Relaxed structures from a DFT study of the aqueous equilibrium [TaO(OH)3(H2O)2] + C6H9NO6 ⇌ [Ta(C6H6NO6)(OH)2(H2O)] + 3 H2O; ligand, in any protonation state: nitrilotriacetate

They can include metastable forms and fragments. Learned potentials proposed many of the starting structures.

A dissolved species (6 C, 10 H, 1 N, 9 O and 1 Ta atoms, singlet), relaxed in B3LYP-D4 in a continuum of water:
27
pbc="F F F"
Ta 1.265 -0.341 -0.429
N -0.961 0.364 0.145
C -0.893 1.059 1.453
C 0.143 0.389 2.335
O 1.064 -0.257 1.676
O 0.129 0.49 3.556
C -1.427 1.26 -0.939
C -0.903 0.741 -2.265
O 0.165 -0.006 -2.154
O -1.415 1.03 -3.337
C -1.827 -0.853 0.23
C -1.056 -2.161 0.178
O 0.196 -2.05 -0.186
O -1.596 -3.228 0.421
H -1.874 1.098 1.945
H -0.547 2.09 1.292
H -0.992 2.259 -0.792
H -2.521 1.356 -0.952
H -2.437 -0.83 1.142
H -2.523 -0.874 -0.622
O 2.468 -1.062 -1.789
O 3.054 -1.135 0.573
O 1.74 1.488 -0.387
H 2.138 -1.026 -2.701
H 1.475 2.314 0.044
H 3.881 -1.24 0.072
H 3.256 -0.874 1.488

A dissolved species (6 C, 12 H, 1 N, 10 O and 1 Ta atoms, singlet), relaxed in B3LYP-D4 in a continuum of water:
30
pbc="F F F"
Ta -0.418 -0.974 -0.353
N 0.175 1.21 0.577
C -0.941 1.639 1.446
C -1.624 0.439 2.077
O -1.427 -0.692 1.467
O -2.335 0.554 3.072
C 0.369 2.104 -0.586
C 1.036 1.328 -1.708
O 0.885 0.03 -1.632
O 1.632 1.88 -2.623
C 1.441 1.078 1.345
C 1.714 -0.354 1.759
O 1.095 -1.249 1.046
O 2.504 -0.628 2.655
H -0.606 2.339 2.223
H -1.701 2.146 0.838
H 0.954 2.997 -0.325
H -0.61 2.429 -0.961
H 2.291 1.37 0.711
H 1.446 1.739 2.221
O -1.274 -2.719 -0.109
O -0.968 -1.624 -2.512
O -1.898 0.168 -0.902
O 1.108 -2.517 -1.179
H -1.881 -2.791 0.643
H -0.206 -1.699 -3.112
H -1.406 -2.493 -2.523
H -2.084 0.159 -1.853
H 1.947 -2.45 -0.691
H 0.782 -3.419 -1.011

A dissolved species (6 C, 8 H, 1 N, 8 O and 1 Ta atoms, singlet), relaxed in B3LYP-D4 in a continuum of water:
24
pbc="F F F"
Ta -0.524 -1.409 -0.744
N 0.27 0.603 0.33
C -0.896 1.482 0.634
C -2.227 0.925 0.153
O -3.264 1.554 0.296
O -2.171 -0.259 -0.401
C 1.184 1.228 -0.654
C 0.675 0.989 -2.07
O -0.097 -0.076 -2.193
O 0.987 1.691 -3.013
C 0.935 0.136 1.568
C 0.186 -1.062 2.139
O -0.509 -1.739 1.242
O 0.254 -1.393 3.308
H -0.98 1.638 1.719
H -0.758 2.473 0.178
H 2.168 0.737 -0.596
H 1.323 2.302 -0.471
H 1.946 -0.223 1.323
H 1.024 0.931 2.321
O 1.214 -2.079 -0.867
O -1.601 -2.765 -1.522
H -1.315 -3.616 -1.894
H 2.177 -2.069 -0.783

A dissolved species (6 C, 10 H, 1 N, 9 O and 1 Ta atoms, singlet), relaxed in B3LYP-D4 in a continuum of water:
27
pbc="F F F"
Ta 1.927 0.328 0.761
N -0.372 -0.09 -0.055
C -1.185 1.094 0.34
C -0.577 1.89 1.484
O 0.688 1.667 1.704
O -1.238 2.712 2.106
C -0.331 -0.257 -1.523
C -1.665 -0.539 -2.189
O -2.742 -0.603 -1.631
O -1.506 -0.71 -3.502
C -0.827 -1.335 0.621
C -0.114 -1.593 1.938
O 1.019 -0.966 2.088
O -0.567 -2.377 2.763
H -1.238 1.792 -0.509
H -2.212 0.809 0.6
H 0.088 0.65 -1.979
H 0.349 -1.081 -1.777
H -1.912 -1.334 0.784
H -0.584 -2.195 -0.02
O 2.048 1.602 -0.665
O 3.44 0.691 1.856
O 2.513 -1.144 -0.256
H 3.578 1.433 2.466
H 2.256 -1.97 -0.69
H -2.37 -0.887 -3.922
H 1.534 2.413 -0.792

A dissolved species with 12 outer waters (6 C, 34 H, 1 N, 21 O and 1 Ta atoms, singlet), relaxed in B3LYP-D4 in a continuum of water:
63
pbc="F F F"
Ta 0.177 0.535 -1.063
N -2.175 0.668 -0.454
C -2.251 1.032 0.978
C -1.131 0.356 1.732
O -0.126 0.002 1.01
O -1.182 0.194 2.959
C -2.794 1.701 -1.313
C -2.151 1.649 -2.682
O -0.967 1.116 -2.701
O -2.698 2.111 -3.682
C -2.791 -0.669 -0.703
C -1.775 -1.777 -0.925
O -0.576 -1.384 -1.233
O -2.108 -2.956 -0.858
H -3.227 0.782 1.416
H -2.091 2.114 1.087
H -2.575 2.696 -0.9
H -3.885 1.586 -1.38
H -3.462 -0.949 0.12
H -3.4 -0.632 -1.618
O 1.397 0.191 -2.524
O 2.061 0.207 -0.115
O 0.226 2.346 -0.547
H 1.112 0.211 -3.48
H 0.362 2.732 0.383
H 2.94 0.222 -0.603
H 2.219 0.495 0.834
O -2.85 -2.176 3.468
H -2.333 -2.782 2.887
H -2.379 -1.327 3.4
O -1.238 2.968 3.756
H -1.342 1.997 3.732
H -0.922 3.165 4.651
O -1.156 1.835 -5.972
H -1.71 1.98 -5.168
H -0.813 2.713 -6.2
O 0.805 0.109 -5.134
H 1.599 0.287 -5.66
H 0.129 0.759 -5.454
O 1.229 -0.653 3.998
H 0.319 -0.373 3.737
H 1.272 -0.572 4.963
O 2.491 1.075 2.339
H 3.42 1.227 2.573
H 2.127 0.456 3.025
O 4.391 0.076 -1.346
H 5.091 -0.159 -0.718
H 4.144 -0.771 -1.796
O -1.341 -3.856 1.826
H -0.466 -3.401 1.844
H -1.661 -3.707 0.918
O 3.083 -2.053 -2.442
H 2.38 -1.368 -2.485
H 2.897 -2.561 -1.616
O 2.718 -3.506 -0.1
H 3.591 -3.618 0.307
H 2.161 -3.098 0.606
O 1.033 -2.416 1.783
H 1.313 -2.143 2.678
H 0.672 -1.582 1.414
O 0.768 3.216 1.838
H 1.408 2.515 2.101
H 0.046 3.165 2.508

A dissolved species with 12 outer waters (6 C, 34 H, 1 N, 21 O and 1 Ta atoms, singlet), relaxed in B3LYP-D4 in a continuum of water:
63
pbc="F F F"
Ta -0.29 0.898 -0.209
N -2.338 1.904 0.626
C -2.119 2.24 2.053
C -1.282 1.15 2.693
O -0.532 0.504 1.861
O -1.297 0.922 3.903
C -2.61 3.1 -0.2
C -2.207 2.795 -1.629
O -1.291 1.879 -1.741
O -2.689 3.381 -2.595
C -3.433 0.902 0.476
C -2.919 -0.511 0.263
O -1.728 -0.598 -0.244
O -3.625 -1.486 0.513
H -3.067 2.388 2.588
H -1.533 3.168 2.115
H -1.975 3.929 0.144
H -3.661 3.416 -0.14
H -4.114 0.931 1.336
H -4.028 1.137 -0.419
O 0.569 0.128 -1.762
O 1.411 -0.167 0.562
O 0.529 2.546 0.219
H 0.338 0.374 -2.706
H 0.936 2.775 1.111
H 2.217 -0.355 0.002
H 1.743 0.048 1.495
O 1.853 -2.219 -2.277
H 1.316 -1.433 -2.009
H 1.632 -2.933 -1.631
O 0.555 -2.183 -4.736
H 1.066 -2.309 -3.9
H 1.175 -2.405 -5.447
O 2.433 0.3 2.913
H 1.879 -0.269 3.505
H 3.268 -0.196 2.726
O -2.064 -3.65 1.287
H -2.647 -2.942 0.93
H -1.979 -4.29 0.564
O -2.202 1.847 -4.91
H -2.349 2.453 -4.149
H -2.142 2.425 -5.685
O 0.454 -2.681 1.769
H -0.484 -2.947 1.598
H 0.587 -1.843 1.289
O 0.594 -1.241 4.253
H 0.459 -1.811 3.464
H -0.105 -0.555 4.188
O 1.394 -4.18 -0.383
H 1.128 -3.705 0.44
H 2.24 -4.6 -0.168
O 3.646 -0.866 -0.715
H 4.089 -0.172 -1.227
H 3.202 -1.45 -1.379
O 1.623 2.918 2.584
H 2.004 2.027 2.766
H 2.373 3.531 2.608
O 0.192 0.561 -4.335
H 0.206 -0.379 -4.623
H -0.681 0.941 -4.591
O 4.531 -1.176 1.952
H 5.437 -0.839 2.017
H 4.308 -1.127 0.997

A dissolved species with 12 outer waters (6 C, 36 H, 1 N, 22 O and 1 Ta atoms, singlet), relaxed in B3LYP-D4 in a continuum of water:
66
pbc="F F F"
Ta 0.347 0.229 -0.072
N 1.271 2.502 0.318
C 0.339 3.2 1.225
C -0.301 2.218 2.183
O -0.323 0.99 1.791
O -0.79 2.598 3.252
C 1.356 3.146 -1.006
C 1.757 2.11 -2.035
O 1.501 0.882 -1.705
O 2.262 2.433 -3.111
C 2.62 2.367 0.922
C 2.824 1.014 1.574
O 2.032 0.082 1.146
O 3.716 0.824 2.396
H 0.835 4.01 1.777
H -0.479 3.638 0.638
H 2.054 3.995 -1.011
H 0.364 3.516 -1.297
H 3.387 2.436 0.136
H 2.819 3.173 1.642
O -0.648 -1.283 0.715
O -0.456 -0.873 -1.879
O -1.075 1.398 -0.643
O 1.662 -1.543 -0.701
H -1.156 -1.138 1.56
H -0.325 -0.527 -2.807
H -1.393 -1.158 -1.785
H -1.248 1.592 -1.605
H 2.068 -2.088 0.043
H 1.109 -2.149 -1.223
O -2.819 -1.853 -0.88
H -3.004 -2.783 -1.083
H -2.107 -1.867 -0.199
O -4.307 -0.622 1.233
H -3.982 -1.055 0.417
H -3.628 -0.873 1.903
O 2.614 -3.144 1.166
H 2.858 -2.672 1.978
H 1.726 -3.536 1.35
O -2.212 -1.268 2.904
H -2.036 -0.649 3.656
H -2.076 -2.185 3.24
O -0.032 -3.865 1.285
H -0.263 -2.955 0.964
H -0.271 -4.466 0.562
O 2.515 0.197 -4.722
H 2.934 -0.428 -4.086
H 2.511 1.048 -4.224
O -1.458 2.092 -3.201
H -1.02 1.394 -3.741
H -2.388 2.082 -3.476
O -0.135 -0.023 -4.372
H -0.548 -0.581 -5.047
H 0.843 0.002 -4.579
O 3.687 -1.321 -2.705
H 3.924 -2.248 -2.859
H 3.019 -1.349 -1.988
O -1.621 -3.885 3.545
H -1.072 -4.004 2.734
H -2.363 -4.5 3.442
O -1.701 0.574 4.862
H -2.506 0.885 5.302
H -1.404 1.332 4.3
O -3.437 2.003 0.709
H -3.786 1.106 0.911
H -2.581 1.827 0.262

A dissolved species with 12 outer waters (6 C, 36 H, 1 N, 22 O and 1 Ta atoms, singlet), relaxed in B3LYP-D4 in a continuum of water:
66
pbc="F F F"
Ta -0.289 0.577 -0.63
N 0.189 3.015 -0.453
C -0.819 3.6 0.452
C -1.216 2.6 1.52
O -0.996 1.363 1.242
O -1.744 2.984 2.571
C 0.101 3.558 -1.822
C 0.648 2.536 -2.797
O 0.629 1.311 -2.372
O 1.05 2.856 -3.917
C 1.56 3.177 0.092
C 2.013 1.944 0.845
O 1.431 0.847 0.479
O 2.903 1.978 1.693
H -0.463 4.531 0.914
H -1.73 3.828 -0.116
H 0.626 4.519 -1.923
H -0.955 3.713 -2.084
H 2.276 3.297 -0.735
H 1.639 4.07 0.726
O -0.884 -1.021 0.324
O -1.102 -0.668 -2.342
O -1.972 1.421 -1.124
O 1.288 -0.951 -1.217
H -1.773 -1.023 0.797
H -0.646 -0.672 -3.242
H -1.284 -1.606 -2.114
H -2.343 1.061 -1.945
H 1.806 -1.429 -0.473
H 0.968 -1.649 -1.81
O -2.106 -1.162 4.141
H -2.4 -1.698 4.892
H -2.221 -0.212 4.416
O -2.346 1.452 4.744
H -3.254 1.7 4.977
H -2.142 1.969 3.924
O 2.674 -2.241 0.525
H 2.085 -2.953 0.87
H 2.858 -1.675 1.315
O 0.833 -4.005 1.675
H 0.539 -3.22 2.198
H 0.118 -4.157 1.039
O 0.271 -1.564 2.812
H -0.035 -1.271 1.924
H -0.519 -1.44 3.389
O -3.18 -1.296 1.588
H -2.889 -1.327 2.528
H -3.336 -2.232 1.322
O 3.546 0.057 -2.614
H 4.191 -0.663 -2.543
H 2.767 -0.252 -2.103
O -3.417 -3.869 0.542
H -3.176 -4.575 1.161
H -2.646 -3.789 -0.067
O 2.272 0.594 -5.028
H 2.809 0.341 -4.241
H 1.861 1.444 -4.749
O -1.279 -3.219 -1.11
H -0.518 -3.797 -1.269
H -0.968 -2.527 -0.469
O -0.043 -0.797 -4.74
H 0.104 -1.722 -4.992
H 0.835 -0.345 -4.864
O 2.91 -0.681 2.822
H 1.955 -0.872 2.961
H 2.939 0.238 2.484
